First-principles data

At the DFT (r2SCAN) level, MoZn13 (C2/m, No. 12) shows a d_NN(Zn–Zn) of 2.53 Å and a d_NN(Mo–Zn) of 2.61 Å.

According to r2SCAN+rVV10, C24H24Cu2N6O12 (P-1, No. 2) has a d_NN(H–O) of 0.99 Å, a d_NN(H–C) of 1.08 Å, a d_NN(N–O) of 1.24 Å, a d_NN(C–O) of 1.25 Å, a d_NN(N–C) of 1.33 Å and a d_NN(Cu–O) of 1.94 Å.

At the r2SCAN+U level, Rb3Cu2CoF9 (Cm, No. 8) shows a d_NN(Cu–F) of 1.87 Å, a d_NN(Co–F) of 1.99 Å and a d_NN(Rb–F) of 2.81 Å.

According to DFT (r2SCAN), Na2Tl3PuO6 (C2/m, No. 12) has a d_NN(Pu–O) of 1.97 Å, a d_NN(Na–O) of 2.38 Å and a d_NN(Tl–O) of 2.59 Å.